Calculated properties

- Li2ZrF6 in P-31m: HISS calculated band gap 10.3 eV
- δ-Cr, Ta substitutional (14-fold site), on 1 of 32 sublattice sites: r2SCAN+SOC density of states within about 0.4 eV of the Fermi energy 0.706 states/eV per atom
- cesium potassium bromide CsK2Br3 in Immm, neutral Cs on the K site, 30-atom host supercell: SOGGA11 calculated maximum bandgap in the neighbourhood of the Fermi energy 5.838 eV, calculated E_LUMO − E_HOMO 5.838 eV
- Li2MgZrSe4 in P2/m, neutral Zr-on-Mg antisite, 32-atom cell, from the pure elements: PET-OMat-S+D3(BJ) (machine-learned potential) formation enthalpy -0.6 eV